Simulation summary

a free-standing (112) film of 6 cation layers cut from anatase (I41/amd) TiO2, with 1 × (3 O replaced by 2 N) on each face per 29 Å² cell / one-shot HSE06 on r²SCAN+rVV10 orbitals and geometries (remark: not checked against measurements; the k-mesh can miss a band edge) / mean ionization potential (IP) of the top and bottom surfaces 7.33 eV
substrate-free Hf₀.₅Zr₀.₅O₂ film 6 cation layers thick, cut parallel to the (010) plane of the monoclinic P21/c crystal, Hf and Zr on alternate atomic planes, top and bottom surfaces each with 1 O exchanged for 1 NH per 27 Å² cell / one-shot HSE06 on r²SCAN+rVV10 orbitals and geometries (remark: this method missed its lab check; sensitive to the arrangement of H; the k-mesh can miss a band edge) / IE from the bulk valence band edge (two-face mean) 7.76 eV
a free-standing (101) film of 8 cation layers cut from polar orthorhombic (Pca21) ZrO2, polar axis c, at +1.5% biaxial strain, bare / one-shot HSE06 on r²SCAN+rVV10 orbitals and geometries (remark: not checked against measurements; it may have no barrier to the lower form; only metastable; the k-mesh can miss a band edge) / surface ionization energy at the positive end of the polarization 6.14 eV / ionization potential of the negatively polarized surface 7.40 eV / electron affinity E_vac − E_C on the side with positive bound polarization charge 1.45 eV / EA (negative polar face) 2.71 eV / calculated VBM–CBM gap (counting any surface states) 4.69 eV
substrate-free HfO₂ film 5 cation layers thick, cut parallel to the (-111) plane of the monoclinic P21/c crystal, uncovered surfaces / one-shot HSE06 on r²SCAN+rVV10 orbitals and geometries (remark: this method missed its lab check; the k-mesh can miss a band edge) / IE from the bulk valence band edge (two-face mean) 8.02 eV
a free-standing (001) film of 6 cation layers cut from polar orthorhombic (Pca21) ZrO2, polar axis c, 1×2 cell, with 2 × (OH⁻ added on the positive face and H⁺ added on the negative face), doped with 1 Ti for Zr per 53 Å² cell, dopants in the outermost cation layer at the polarization's positive face / r²SCAN+rVV10 (remark: not checked against measurements; sensitive to the arrangement of H; the k-mesh can miss a band edge) / surface ionization energy at the positive end of the polarization 6.74 eV / ionization potential of the negatively polarized surface 5.91 eV / electron affinity E_vac − E_C on the side with positive bound polarization charge 3.10 eV / EA (negative polar face) 2.28 eV / calculated VBM–CBM gap (counting any surface states) 3.64 eV
8-cation-layer CeO₂(110) slab (fluorite, Fm-3m) in vacuum, ε_xx = ε_yy = -2%, clean slab / HSE06 on r²SCAN+rVV10 geometries (remark: not checked against measurements; the k-mesh can miss a band edge) / mean ionization potential (IP) of the top and bottom surfaces 5.55 eV / electron affinity χ (two-surface average) 2.46 eV / calculated VBM–CBM gap (counting any surface states) 3.08 eV
(110)-cut slab of B1-MgO (Fm-3m) with 10 cationic layers and vacuum on both sides, 2 by 2 cell, each surface having taken up 2 NH₃ for every 50 Å² / one-shot HSE06 on r²SCAN+rVV10 orbitals and geometries (remark: this method missed its lab check; sensitive to the arrangement of H; the k-mesh can miss a band edge) / IE from the bulk valence band edge (two-face mean) 6.55 eV
a free-standing (001) film of 6 cation layers cut from θ (C2/m) Al2O3, indexed on a 11.8 × 2.9 × 5.6 Å cell, 2×1 cell, with 2 HF taken up on each face per 34 Å² cell / r²SCAN+rVV10 (remark: not checked against measurements; sensitive to the arrangement of H; the k-mesh can miss a band edge) / mean ionization potential (IP) of the top and bottom surfaces 8.29 eV / electron affinity χ (two-surface average) 2.49 eV / calculated VBM–CBM gap (counting any surface states) 5.80 eV
(010)-oriented freestanding β-Ga₂O₃ (C2/m) film 3 cation layers thick, indices in the a, b, c = 12.2, 3.0, 5.8 Å setting, adsorbate-free / one-shot HSE06 on r²SCAN+rVV10 orbitals and geometries (remark: not checked against measurements; the film left that phase as it relaxed, and what it became depends on the search; the k-mesh can miss a band edge) / mean ionization potential (IP) of the top and bottom surfaces 8.69 eV / electron affinity χ (two-surface average) 4.71 eV / calculated VBM–CBM gap (counting any surface states) 3.98 eV
a free-standing (0001) film of 3 cation layers cut from wurtzite (P63mc) ZnO, 2×2 cell, with 2 × (F⁻ added on the positive face and H⁺ added on the negative face) per 36 Å² cell / r²SCAN+rVV10 (remark: not checked against measurements; sensitive to the arrangement of H; the k-mesh can miss a band edge) / surface ionization energy at the positive end of the polarization 6.78 eV / ionization potential of the negatively polarized surface 5.01 eV / electron affinity E_vac − E_C on the side with positive bound polarization charge 5.02 eV / EA (negative polar face) 3.25 eV / calculated VBM–CBM gap (counting any surface states) 1.76 eV
a free-standing (001) film of 6 cation layers cut from polar orthorhombic (Pca21) HfO2, polar axis c, 1×2 cell, with 2 × (OH⁻ added on the positive face and H⁺ added on the negative face), doped with 1 Nb for Hf and 1 N for O per 52 Å² cell, dopants in the outermost cation layer at the polarization's positive face / one-shot HSE06 on r²SCAN+rVV10 orbitals and geometries (remark: not checked against measurements; includes a lasting rearrangement of the host; sensitive to the arrangement of H; the k-mesh can miss a band edge) / surface ionization energy at the positive end of the polarization 7.15 eV / ionization potential of the negatively polarized surface 6.64 eV / electron affinity E_vac − E_C on the side with positive bound polarization charge 2.20 eV / EA (negative polar face) 1.69 eV / calculated VBM–CBM gap (counting any surface states) 4.95 eV